GGA-PBEsol gives the (11-20) surface of ZrTiC (R3m) (6.4 Å film) a surface energy γ of 2.79 J/m².

GGA-PBEsol gives the (100) surface of KCoMnAs2 (I-4m2) (7.6 Å film) a surface energy γ of 1.00 J/m².

SevenNet-0 (machine-learned potential) gives a (010)-oriented surface of lautite (CuAsS) (Pnma, #62) (7.5 Å thick) a surface energy γ of 0.27 J/m².

r²SCAN gives a (110)-oriented rock-salt tin(II) selenide surface (Fm-3m, #225) (10.6 Å thick) (remark: doubtful: it includes the strain energy of another functional's geometry) a surface energy γ of 0.40 J/m².

In experiments on SiO2 (amorphous), the mean surface energy is 0.26 J/m² (siloxane (Si-O-Si) surface). r2SCAN+D4 predicts that the (110) surface of beta-cristobalite SiO2 (I-42d) (8.8 Å film) (remark: doubtful: it includes the strain energy of another functional's geometry) has a surface energy γ of 2.26 J/m².

PET-OMat-S (machine-learned potential) predicts that a (11-20)-oriented Cd1 Mg1 S5 Zn3 surface (R3m, #160) (7.8 Å thick) has a surface energy γ of 0.37 J/m².

PW91 predicts that a (010)-oriented Ge2 Se1 Sn1 Te2 surface (Cm, #8) (4.2 Å thick) (remark: doubtful: it includes the strain energy of another functional's geometry) has a surface energy γ of 0.15 J/m².

GGA-PBE predicts that a (111)-oriented cesium hexaiodostannate(IV) double perovskite surface (20.0 Å thick) (remark: doubtful: it includes the strain energy of another functional's geometry) has a surface energy γ of 0.04 J/m².

GGA-PBE predicts that a (010)-oriented Nb1 Sb2 Ta1 surface (Imm2, #44) (9.3 Å thick) (remark: doubtful: it includes the strain energy of another functional's geometry) has a surface energy γ of 1.69 J/m².

PET-OMAD-S (machine-learned potential) gives a (010)-oriented orthorhombic zinc germanium dinitride surface (9.6 Å thick) a surface energy γ of 1.76 J/m².

GGA-PBEsol predicts that a (11-20)-oriented Cu1 Nb1 O3 surface (R-3c, #167) (5.1 Å thick) has a surface energy γ of 0.75 J/m².

Experiment gives Cu (Fm-3m) a mean surface energy of 1.7 J/m² (approximate, solid-vapour). GGA-PBEsol gives a (11-20)-oriented hcp copper surface (5.1 Å thick) (remark: doubtful: it includes the strain energy of another functional's geometry) a surface energy γ of 2.15 J/m².

DFT-LDA gives a (100)-oriented Pb2 S1 Se1 surface (P4/nmm, #129) (4.3 Å thick) a surface energy γ of 0.39 J/m².

PET-OMAD-S (machine-learned potential) predicts that the (010) surface of Bi3SbSeTe5 (Cm) (8.6 Å film) has a surface energy γ of 0.38 J/m².

r²SCAN predicts that a (100)-oriented tetragonal tungstic oxide surface (P4/ncc, #130) (7.9 Å thick) (remark: doubtful: it includes the strain energy of another functional's geometry) has a surface energy γ of 0.98 J/m².

BLYP predicts that a (100)-oriented Au2 Cu1 Pt3 surface (C2/m, #12) (4.3 Å thick) (remark: doubtful: it includes the strain energy of another functional's geometry) has a surface energy γ of 1.11 J/m².

GGA-PBEsol predicts that a (110)-oriented calcium boride surface (Pm-3m, #221) (14.7 Å thick) (remark: doubtful: it includes the strain energy of another functional's geometry) has a surface energy γ of 3.11 J/m².

r²SCAN predicts that a (11-20)-oriented C1 Si3 surface (P3m1, #156) (8.4 Å thick) has a surface energy γ of 0.70 J/m².

CHGNet 0.3.0 (machine-learned potential) gives the (100) surface of YAgSb2 (P4/nmm) (8.6 Å film) a surface energy γ of 0.44 J/m².

GGA-PBEsol predicts that a (110)-oriented Pd1 Si1 Ti1 surface (F-43m, #216) (10.3 Å thick) has a surface energy γ of 2.23 J/m².

PET-OMAD-S (machine-learned potential) gives the (10-10) surface of wurtzite ZnS (P63mc) (6.7 Å film) a surface energy γ of 0.45 J/m².

MACE-MPA-0 (machine-learned potential) gives a (010)-oriented Ga1 N2 O1 P1 surface (Cm, #8) (8.8 Å thick) a surface energy γ of 1.61 J/m².

GGA-PBE predicts that the (11-20) surface of Pb3SSeTe (P3m1) (10.9 Å film) (remark: doubtful: it includes the strain energy of another functional's geometry) has a surface energy γ of 0.35 J/m².

MACE-MPA-0 (machine-learned potential) gives a (100)-oriented Co2 Mo1 Si2 V1 surface (Pmn2_1, #31) (3.5 Å thick) a surface energy γ of 2.42 J/m².

PET-OMat-S+D3(BJ) (machine-learned potential) gives a (010)-oriented Cd2 Hg1 S1 Te2 surface (Imm2, #44) (6.7 Å thick) a surface energy γ of 0.38 J/m².

BLYP gives a (001)-oriented nickel monohydride surface (Fm-3m, #225) (7.4 Å thick) a surface energy γ of 0.95 J/m².

r²SCAN predicts that the (110) surface of β-Zn2V2O7 (C2/m) (10.1 Å film) has a surface energy γ of 0.50 J/m².

GGA-PBEsol gives a (001)-oriented pyrite-type nickel disulphide surface (8.3 Å thick) a surface energy γ of 0.36 J/m².

SevenNet-l3i5 (machine-learned potential) gives the (100) surface of GeSc2SeTe3 (Imm2) (14.5 Å film) a surface energy γ of 0.15 J/m².

r²SCAN gives a (101)-oriented PtS-type platinum monoxide surface (10.7 Å thick) a surface energy γ of 1.11 J/m².

GGA-PBE gives a (010)-oriented Ge1 Ni2 Si1 surface (Pmc2_1, #26) (5.6 Å thick) (remark: doubtful: it includes the strain energy of another functional's geometry) a surface energy γ of 2.06 J/m².

GGA-PBEsol gives a (11-20)-oriented Fe1 Ni1 surface (P-6m2, #187) (4.9 Å thick) a surface energy γ of 2.62 J/m².